At the r2SCAN+rVV10 level, the polar Pca2₁ phase of Hf0.5Zr0.5O2 with 6.25 cat.% Ti ((001) film at -3% biaxial strain, one quasi-random Hf15Zr15Ti2O64 cell) shows a mean Born effective charge of Ti of 5.19 e, a mean Born effective charge of Hf of 5.28 e, a mean Born effective charge of Zr of 5.37 e and a mean Born effective charge of O of -2.66 e. According to HSE06 on r2SCAN geometries, an In atom (with a share of the trapped electrons; neighbours O at 2.06, 2.11, 2.14 and 2.25 Å; nearest metal Ga at 2.77 Å; 1.98 Å from the defect) at an O vacancy (charge 0; the missing O was bonded to 2 In, 1 Ga and 1 Zn; nearest metals Ga at 1.5 Å, Zn at 1.8 Å, In at 2.0 Å, In at 2.5 Å and Zn at 3.3 Å) in amorphous InGaZnO4 cooled from the melt at 3 K/ps (remark: such values missed their lab check, which had only other elements; a learned potential made the glass) has a quadrupole coupling C_Q of ¹¹⁵In of 138 MHz and a field-gradient asymmetry η of 0.55. At the DD-PBE0 on HSE06 geometries level, a Ta interstitial (Ta_i) in m-hafnium(IV) oxide (charge 0, spin 1/2, about C1 symmetry, nucleus: Hf with 7 O at 2.02 to 2.23 Å, 3.35 Å from the atom with the most spin) shows a net spin on the atom (in its Voronoi cell) of 0.001 electrons. At the ωB97M-V//r2SCAN+rVV10 level, the reaction O-H* + Ru(EtCp)2 → O-Ru(EtCp)* + EtCpH (Ru(EtCp)2 = bis(ethylcyclopentadienyl)ruthenium) at a full inhibitor layer of butyl(dimethylamino)dimethylsilane (bound by SiMe2(nBu)(NMe2) + H* → SiC6H15* + C2H7N; 2.1 per nm²) on amorphous SiO2 with 4.1 OH/nm² (1.45 nm² cell) (remark: not checked against measurements; an unconfirmed saddle; one patch of a glass that a learned potential made; the slab has a lower form) shows a transition-state energy (relative to the separated reactants) of 1.95 eV and an activation barrier (from the adsorbed state) of 2.81 eV.